{"compound": "CH₂As₄", "space_group": "P1, #1", "method": "rev-vdW-DF2", "incompressibility [GPa]": 14}
{"compound": "Ti₅Co₆Cu", "space_group": "Immm, #71", "method": "EAM (force field)", "remark": "doubtful: it relaxed to a cell whose proportions differ from the given one's by over 8%", "incompressibility [GPa]": 141}
{"compound": "CaTl₂I₄", "space_group": "C2/m, #12", "method": "PET-MAD-S 1.6 (machine-learned potential)", "incompressibility [GPa]": 11}
{"compound": "Cs₂CdSe₂", "space_group": "Ibam, #72", "method": "SevenNet-0+D3(BJ) (machine-learned potential)", "incompressibility [GPa]": 16}
{"compound": "ordered Hf₀.₅Zr₀.₅O₂", "space_group": "Pm, #6", "method": "HSEsol", "incompressibility [GPa]": 258}
{"compound": "MnPd2PtNi4", "space_group": "P4/mmm", "method": "r2SCAN", "incompressibility [GPa]": 189}
{"compound": "Sc₄PSeS₂", "space_group": "Imma, #74", "system": "Imma ordering, 62% unlike pairs", "method": "PET-OMat-S (machine-learned potential)", "incompressibility [GPa]": 90}
{"compound": "MnAg₃Zn₄", "space_group": "P4/mmm, #123", "method": "MACE-MPA-0 (machine-learned potential)", "incompressibility [GPa]": 82}